| Compound | Symmetry | Case | Method | Remark | Result |
|---|---|---|---|---|---|
| alpha-Al2O3 | R-3c, rhombohedral | Y_Al–Ge_Al pair, global-minimum configuration found for each charge state | DD-r²SCAN | not checked against measurements | minimum eigenvalue of the elastic dipole tensor P(q = -1), electron chemical potential at the VBM (positive for a defect that expands the host) 19.3 eV; intermediate principal double-force moment of the defect (elastic dipole, positive = expansive), charge -1, Fermi level at the top of the valence band 53.0 eV; maximum eigenvalue of the elastic dipole tensor P_ij for q = -1 and E_F = E_VBM (positive = expansive) 54.5 eV |
| 4H-SiC | - | H_i–S_C pair, global-minimum configuration found for each charge state | DD-r²SCAN | not checked against measurements | minimum eigenvalue of the elastic dipole tensor P(q = +1), electron chemical potential at the VBM (positive for a defect that expands the host) 16.0 eV; intermediate principal double-force moment of the defect (elastic dipole, positive = expansive), charge +1, Fermi level at the top of the valence band 18.5 eV; maximum eigenvalue of the elastic dipole tensor P_ij for q = +1 and E_F = E_VBM (positive = expansive) 19.2 eV |
| GaN | - | Zn_Ga–Sn_Ga pair, global-minimum configuration found for each charge state | HSE | not checked against measurements | lowest eigenvalue of the elastic dipole tensor in charge state 0 (positive for lattice expansion) 9.4 eV; intermediate eigenvalue of the elastic dipole tensor in charge state 0 (positive for lattice expansion) 10.2 eV; P_1 in the 0 charge state (elastic dipole principal values ordered P_1 ≥ P_2 ≥ P_3, positive for dilatation of the crystal) 10.2 eV |
| monoclinic HfO2 | - | Y_Hf–N_O pair, global-minimum configuration found for each charge state | r²SCAN | not checked against measurements | minimum eigenvalue of the elastic dipole tensor P(q = +4), electron chemical potential at the VBM (positive for a defect that expands the host) 12.2 eV; intermediate principal double-force moment of the defect (elastic dipole, positive = expansive), charge +4, Fermi level at the top of the valence band 27.1 eV; maximum eigenvalue of the elastic dipole tensor P_ij for q = +4 and E_F = E_VBM (positive = expansive) 29.3 eV |